Task: estimate the GGA-PBEsol result for Cu3 Pt2 (R-3m, No. 166).
Answer: N(E) within ~0.2 eV of EF 0.458 states/eV per atom

Task: estimate the r²SCAN result for corundum-type Ti2O3 (R-3c) (-1.5% uniaxial strain along [1-100]).
Answer: N(E) within ~0.2 eV of EF 0.499 states/eV per atom, E_strained − E_unstrained 2.048 meV/atom and axial stress under uniaxial loading (tensile positive) -3.601 GPa

Task: estimate the GGA-PBEsol result for Ca4Ni4Cd (C2/m).
Answer: N(E) within ~0.2 eV of EF 0.522 states/eV per atom

Task: estimate the GGA-PBEsol result for ScTaMn4 (P4/mmm).
Answer: N(E) within ~0.2 eV of EF 1.178 states/eV per atom, spin polarization P close to the Fermi level 11.55 % and largest atomic spin magnetic moment 1.271 Bohr magnetons

Q: What does MGGAC give for Au1 Ga3 Zr2 (R-3m, No. 166) (+2.4% biaxial strain parallel to (11-20), zero out-of-plane strain)?
A: The N(E) within ~0.2 eV of EF is 0.515 states/eV per atom.

Q: What does DFT-LDA give for Cs2 F5 Na1 Nb1 O1 (I4mm, No. 107)?
A: The N(E) within ~0.2 eV of EF is 0.542 states/eV per atom.

Q: What does GGA-PBEsol give for Pd1 Ru1 Si1 (P4/nmm, No. 129)?
A: The N(E) within ~0.2 eV of EF is 1.097 states/eV per atom, the elastic constant C11 is 236.0 GPa, the elastic constant C12 is 122.0 GPa, the elastic constant C13 is 205.6 GPa, the elastic constant C33 is 285.3 GPa and the elastic constant C44 is -13.52 GPa.

Q: What does r²SCAN give for Al2 C2 Cr3 Nb1 (P3m1, No. 156)?
A: The N(E) within ~0.2 eV of EF is 0.641 states/eV per atom, the arithmetic mean of the Voigt and Reuss shear moduli is 137.2 GPa, the E_VRH is 333.3 GPa, the elastic constant C11 is 368.8 GPa, the elastic constant C12 is 93.76 GPa and the elastic constant C13 is 119.8 GPa.

Q: What does r2SCAN+SOC give for Ag1 Sc4 Zr1 (P4/mmm, No. 123) (under biaxial strain of +1.6% in the (001) plane)?
A: The N(E) within ~0.2 eV of EF is 1.381 states/eV per atom.

Q: What does r²SCAN give for KIn6 (Pm-3m)?
A: The N(E) within ~0.2 eV of EF is 0.408 states/eV per atom, the elastic constant C11 is 52.32 GPa, the elastic constant C12 is 5.53 GPa and the elastic constant C44 is -1.89 GPa.

Q: What does HLE17 give for RuCoAl2 (P4/mmm) (on the lattice of FeCoAl2)?
A: The N(E) within ~0.2 eV of EF is 0.329 states/eV per atom, the average vF is 6.445 10⁵ m/s and the largest atomic spin magnetic moment is 0.002 Bohr magnetons.

Task: estimate the r2SCAN+SOC result for Nb1 Pt3 (Pm-3m, No. 221) (uniaxial strain ε = +1.5% along [001]).
Answer: N(E) within ~0.2 eV of EF 1.300 states/eV per atom, average vF 2.343 10⁵ m/s, E_strained − E_unstrained 2.045 meV/atom and axial stress under uniaxial loading (tensile positive) 2.853 GPa

Task: estimate the TASK result for Mg2Co2Si (P4/mbm) (on the lattice of Mg2Co2Ge).
Answer: N(E) within ~0.2 eV of EF 0.687 states/eV per atom

Task: estimate the v2-sregTM result for Al1 Co4 Hf3 (R-3m, No. 166) (in the Hf3Ru4Al lattice).
Answer: N(E) within ~0.2 eV of EF 0.306 states/eV per atom, spin polarization P close to the Fermi level 91.05 % and largest atomic spin magnetic moment 1.178 Bohr magnetons

Task: estimate the r2SCAN+D3(BJ) result for Re1 Se3 Te1 V1 (Pm, No. 6) (under biaxial strain of -3% in the (001) plane).
Answer: N(E) within ~0.2 eV of EF 0.306 states/eV per atom, E_strained − E_unstrained 23.97 meV/atom and ⟨σ∥⟩ (tension positive) -6.223 GPa

Q: What does r²SCAN give for Ca1 Ge1 Zn1 (P63/mmc, No. 194)?
A: The N(E) within ~0.2 eV of EF is 0.189 states/eV per atom, the arithmetic mean of the Voigt and Reuss shear moduli is 45.55 GPa, the E_VRH is 107.7 GPa, the elastic constant C11 is 157.6 GPa, the elastic constant C12 is 31.45 GPa and the elastic constant C13 is 25.98 GPa.